First-principles data

Q: What does r2SCAN give for SnRhFeHf (F-43m, No. 216)?
A: The mean net atomic charge of Hf from Bader analysis is 1.53 e, the mean net atomic charge of Fe from Bader analysis is -0.31 e, the mean net atomic charge of Rh from Bader analysis is -1.27 e and the mean net atomic charge of Sn from Bader analysis is 0.04 e.

Q: What does r2SCAN give for LiZr2P3O12 (R-3c, No. 167)?
A: The mean net atomic charge of Li from Bader analysis is 0.94 e, the mean net atomic charge of Zr from Bader analysis is 2.81 e, the mean net atomic charge of P from Bader analysis is 3.91 e and the mean net atomic charge of O from Bader analysis is -1.53 e.

Task: estimate the r2SCAN result for Ga3AgSr2 (Fmmm, No. 69).
Answer: mean net atomic charge of Sr from Bader analysis 1.38 e, mean net atomic charge of Ag from Bader analysis -0.79 e and mean net atomic charge of Ga from Bader analysis -0.66 e

Q: What does r2SCAN give for E-type Gd2Si2O7 (Pnma, No. 62)?
A: The mean net atomic charge of Gd from Bader analysis is 2.27 e, the mean net atomic charge of Si from Bader analysis is 3.31 e and the mean net atomic charge of O from Bader analysis is -1.59 e.

Task: estimate the r2SCAN result for AlAuRh2 (P4/mmm, No. 123).
Answer: mean net atomic charge of Rh from Bader analysis -0.98 e, mean net atomic charge of Au from Bader analysis -0.18 e and mean net atomic charge of Al from Bader analysis 2.14 e

Task: estimate the r2SCAN result for K4TcO5 (I4).
Answer: mean net atomic charge of K from Bader analysis 0.83 e, mean net atomic charge of Tc from Bader analysis 2.39 e and mean net atomic charge of O from Bader analysis -1.15 e

Q: What does r2SCAN give for Ca2SrAsN (P4/mmm, No. 123)?
A: The mean net atomic charge of Sr from Bader analysis is 1.37 e, the mean net atomic charge of Ca from Bader analysis is 1.40 e, the mean net atomic charge of As from Bader analysis is -2.12 e and the mean net atomic charge of N from Bader analysis is -2.05 e.

Q: What does r2SCAN give for FeRh2Si (Cmcm, No. 63)?
A: The mean net atomic charge of Rh from Bader analysis is -0.78 e, the mean net atomic charge of Fe from Bader analysis is 0.70 e and the mean net atomic charge of Si from Bader analysis is 0.86 e.

Q: What does r²SCAN+rVV10 give for C11H18F3NO3 (P21/m)?
A: The mean net atomic charge of C from Bader analysis is 0.47 e, the mean net atomic charge of H from Bader analysis is 0.10 e, the mean net atomic charge of O from Bader analysis is -1.24 e, the mean net atomic charge of N from Bader analysis is -1.11 e and the mean net atomic charge of F from Bader analysis is -0.68 e.

Task: estimate the r²SCAN+U result for Mn3Fe2SnP6O24 (P1, No. 1).
Answer: mean net atomic charge of Mn from Bader analysis 2.04 e, mean net atomic charge of Fe from Bader analysis 1.58 e, mean net atomic charge of Sn from Bader analysis 2.75 e, mean net atomic charge of P from Bader analysis 3.90 e and mean net atomic charge of O from Bader analysis -1.48 e

Q: What does r²SCAN+rVV10 give for RbCeCuSe3 (Cmcm)?
A: The mean net atomic charge of Rb from Bader analysis is 0.81 e, the mean net atomic charge of Ce from Bader analysis is 1.82 e, the mean net atomic charge of Cu from Bader analysis is 0.35 e and the mean net atomic charge of Se from Bader analysis is -0.99 e.

Task: estimate the r2SCAN result for TaKSiS5 (P-1, No. 2).
Answer: mean net atomic charge of K from Bader analysis 0.87 e, mean net atomic charge of Ta from Bader analysis 2.22 e, mean net atomic charge of Si from Bader analysis 2.69 e and mean net atomic charge of S from Bader analysis -1.16 e

Q: What does r²SCAN+rVV10 give for HgKRbBr4 (P2_1/m, No. 11)?
A: The mean net atomic charge of Rb from Bader analysis is 0.86 e, the mean net atomic charge of K from Bader analysis is 0.85 e, the mean net atomic charge of Hg from Bader analysis is 0.65 e and the mean net atomic charge of Br from Bader analysis is -0.59 e.

Task: estimate the r2SCAN result for In3Pt2Sc2Y (Amm2, No. 38).
Answer: mean net atomic charge of Y from Bader analysis 1.66 e, mean net atomic charge of Sc from Bader analysis 1.60 e, mean net atomic charge of Pt from Bader analysis -1.82 e and mean net atomic charge of In from Bader analysis -0.41 e

Task: estimate the r2SCAN result for delafossite AlAuO2 (R-3m, No. 166).
Answer: mean net atomic charge of Au from Bader analysis 0.44 e, mean net atomic charge of Al from Bader analysis 2.58 e and mean net atomic charge of O from Bader analysis -1.51 e

Q: What does r2SCAN give for AlAu2Ba (P6_3/mmc, No. 194)?
A: The mean net atomic charge of Ba from Bader analysis is 1.32 e, the mean net atomic charge of Au from Bader analysis is -1.43 e and the mean net atomic charge of Al from Bader analysis is 1.53 e.